First-principles data

With PBEsol+DMFT, we obtain for Hf3Nb3Ir2 (space group Pmm2) a maximum long-time d-shell magnetic moment in the paramagnetic phase of 0.062 Bohr magnetons, a maximum instantaneous local moment of a d shell of 1.733 Bohr magnetons and a quasiparticle mass renormalisation of 1.044.
Calculations on L10 VIr with PBEsol+DMFT yield a maximum long-time d-shell magnetic moment in the paramagnetic phase of 0.293 Bohr magnetons, a maximum instantaneous local moment of a d shell of 1.861 Bohr magnetons and a quasiparticle mass renormalisation of 1.254.
Calculations on Ni8CuRhAl10 (space group I4/mmm) (ε_biax = +4.5% in the (001) plane) with PBEsol+DMFT yield a maximum long-time d-shell magnetic moment in the paramagnetic phase of 0.064 Bohr magnetons, a maximum instantaneous local moment of a d shell of 1.078 Bohr magnetons and a quasiparticle mass renormalisation of 1.163.
Calculations on CoAl6Ge2 (space group P-62c) with PBEsol+DMFT yield a maximum long-time d-shell magnetic moment in the paramagnetic phase of 0.180 Bohr magnetons, a maximum instantaneous local moment of a d shell of 1.346 Bohr magnetons and a quasiparticle mass renormalisation of 1.120.
Calculations on CoIn2Ni9 (space group P4/mmm) with PBEsol+DMFT yield a maximum long-time d-shell magnetic moment in the paramagnetic phase of 1.349 Bohr magnetons, a maximum instantaneous local moment of a d shell of 1.782 Bohr magnetons and a quasiparticle mass renormalisation of 2.438.
Calculations on FePt2Zn (space group P4/mmm) (+2.4% biaxial strain in (001), no Poisson relaxation) with PBEsol+DMFT yield a maximum long-time d-shell magnetic moment in the paramagnetic phase of 2.815 Bohr magnetons and a maximum instantaneous local moment of a d shell of 2.968 Bohr magnetons.
With PBEsol+DMFT, we obtain for Sc2MnCuSi4 (space group Amm2) a maximum long-time d-shell magnetic moment in the paramagnetic phase of 0.443 Bohr magnetons, a maximum instantaneous local moment of a d shell of 1.923 Bohr magnetons and a quasiparticle mass renormalisation of 1.248.
With PBEsol+DMFT, we obtain for Ag2MnGaSe4 (space group Aem2) a maximum long-time d-shell magnetic moment in the paramagnetic phase of 4.291 Bohr magnetons and a maximum instantaneous local moment of a d shell of 4.358 Bohr magnetons.
With PBEsol+DMFT, we obtain for Pt3PdCo4 (space group P4mm) a maximum long-time d-shell magnetic moment in the paramagnetic phase of 1.373 Bohr magnetons, a maximum instantaneous local moment of a d shell of 1.818 Bohr magnetons and a quasiparticle mass renormalisation of 2.906.
With PBEsol+DMFT, we obtain for güggenite (MgCu2O3) a maximum long-time d-shell magnetic moment in the paramagnetic phase of 0.854 Bohr magnetons and a maximum instantaneous local moment of a d shell of 0.937 Bohr magnetons.
With PBEsol+DMFT, we obtain for Co3Ni (space group P-6m2) (16 GPa) a maximum long-time d-shell magnetic moment in the paramagnetic phase of 0.640 Bohr magnetons, a maximum instantaneous local moment of a d shell of 1.563 Bohr magnetons and a quasiparticle mass renormalisation of 1.915.
With PBEsol+DMFT, we obtain for Mn3Ag4In (space group I4/mmm) (remark: not the ground state) a maximum long-time d-shell magnetic moment in the paramagnetic phase of 3.769 Bohr magnetons and a maximum instantaneous local moment of a d shell of 3.856 Bohr magnetons.
Calculations on Co3Ga (space group Cmcm) with PBEsol+DMFT yield a maximum long-time d-shell magnetic moment in the paramagnetic phase of 0.931 Bohr magnetons, a maximum instantaneous local moment of a d shell of 1.642 Bohr magnetons and a quasiparticle mass renormalisation of 2.232.
With PBEsol+DMFT, we obtain for awaruite (Ni3Fe) a maximum long-time d-shell magnetic moment in the paramagnetic phase of 2.565 Bohr magnetons and a maximum instantaneous local moment of a d shell of 2.775 Bohr magnetons.
Calculations on KPdAu3C6N6 (space group P312) with PBEsol+DMFT yield a maximum long-time d-shell magnetic moment in the paramagnetic phase of 1.388 Bohr magnetons and a maximum instantaneous local moment of a d shell of 1.564 Bohr magnetons.
Calculations on Fe2Pt7 (space group P-31m) (+1.5% uniaxial strain along [0001]) with PBEsol+DMFT yield a maximum long-time d-shell magnetic moment in the paramagnetic phase of 2.826 Bohr magnetons and a maximum instantaneous local moment of a d shell of 2.978 Bohr magnetons.
Calculations on Y2Mn3CoSi4 (space group P-4m2) with PBEsol+DMFT yield a maximum long-time d-shell magnetic moment in the paramagnetic phase of 2.285 Bohr magnetons and a maximum instantaneous local moment of a d shell of 2.806 Bohr magnetons.
Calculations on Co4N (space group Pm-3m) (at 16 GPa) with PBEsol+DMFT yield a maximum long-time d-shell magnetic moment in the paramagnetic phase of 1.635 Bohr magnetons and a maximum instantaneous local moment of a d shell of 1.877 Bohr magnetons.
With PBEsol+DMFT, we obtain for Ti (titanium) (space group Pm-3n) a maximum long-time d-shell magnetic moment in the paramagnetic phase of 0.453 Bohr magnetons, a maximum instantaneous local moment of a d shell of 1.722 Bohr magnetons and a quasiparticle mass renormalisation of 1.349.
With PBEsol+DMFT, we obtain for Y2Fe3RuGe4 (space group C222) a maximum long-time d-shell magnetic moment in the paramagnetic phase of 0.730 Bohr magnetons, a maximum instantaneous local moment of a d shell of 1.869 Bohr magnetons and a quasiparticle mass renormalisation of 1.598.
With PBEsol+DMFT, we obtain for Ti4MoCu3 (space group P4/mmm) a maximum long-time d-shell magnetic moment in the paramagnetic phase of 0.614 Bohr magnetons, a maximum instantaneous local moment of a d shell of 1.749 Bohr magnetons and a quasiparticle mass renormalisation of 1.443.
With PBEsol+DMFT, we obtain for V2Re7 (space group P-3m1) a maximum long-time d-shell magnetic moment in the paramagnetic phase of 0.119 Bohr magnetons, a maximum instantaneous local moment of a d shell of 1.754 Bohr magnetons and a quasiparticle mass renormalisation of 1.063.
With PBEsol+DMFT, we obtain for Fe2Co2Al7 (space group C2/m) a maximum long-time d-shell magnetic moment in the paramagnetic phase of 0.676 Bohr magnetons, a maximum instantaneous local moment of a d shell of 1.786 Bohr magnetons and a quasiparticle mass renormalisation of 1.742.
With PBEsol+DMFT, we obtain for Ca2RuO4 (space group Cmce) (at 4 GPa) a maximum long-time d-shell magnetic moment in the paramagnetic phase of 1.143 Bohr magnetons, a maximum instantaneous local moment of a d shell of 1.823 Bohr magnetons and a quasiparticle mass renormalisation of 2.712.
Calculations on LiFe2B2 (space group I4/mmm) with PBEsol+DMFT yield a maximum long-time d-shell magnetic moment in the paramagnetic phase of 0.842 Bohr magnetons, a maximum instantaneous local moment of a d shell of 1.909 Bohr magnetons and a quasiparticle mass renormalisation of 2.175.
Calculations on FeNiAl2 (space group P4/mmm) with PBEsol+DMFT yield a maximum long-time d-shell magnetic moment in the paramagnetic phase of 0.252 Bohr magnetons, a maximum instantaneous local moment of a d shell of 1.617 Bohr magnetons and a quasiparticle mass renormalisation of 1.352.
With PBEsol+DMFT, we obtain for Mg2Fe3Ga (space group R-3m) a maximum long-time d-shell magnetic moment in the paramagnetic phase of 1.536 Bohr magnetons, a maximum instantaneous local moment of a d shell of 2.193 Bohr magnetons and a quasiparticle mass renormalisation of 3.776.
With PBEsol+DMFT, we obtain for CoPd3 (space group R-3m) (10 GPa) a maximum long-time d-shell magnetic moment in the paramagnetic phase of 1.761 Bohr magnetons, a maximum instantaneous local moment of a d shell of 2.009 Bohr magnetons and a quasiparticle mass renormalisation of 3.078.
With PBEsol+DMFT, we obtain for Sr3Ta2TiO9 (space group P-3m1) a maximum long-time d-shell magnetic moment in the paramagnetic phase of 0.261 Bohr magnetons, a maximum instantaneous local moment of a d shell of 1.346 Bohr magnetons and a quasiparticle mass renormalisation of 1.230.
Calculations on ZnMn2CrO6 (space group R3) with PBEsol+DMFT yield a maximum long-time d-shell magnetic moment in the paramagnetic phase of 3.749 Bohr magnetons and a maximum instantaneous local moment of a d shell of 3.859 Bohr magnetons.
Calculations on Ni2Co3Ge (space group P-3m1) with PBEsol+DMFT yield a maximum long-time d-shell magnetic moment in the paramagnetic phase of 0.787 Bohr magnetons, a maximum instantaneous local moment of a d shell of 1.558 Bohr magnetons and a quasiparticle mass renormalisation of 2.099.
Calculations on Cr2W5 (space group C2/m) with PBEsol+DMFT yield a maximum long-time d-shell magnetic moment in the paramagnetic phase of 0.122 Bohr magnetons, a maximum instantaneous local moment of a d shell of 1.853 Bohr magnetons and a quasiparticle mass renormalisation of 1.096.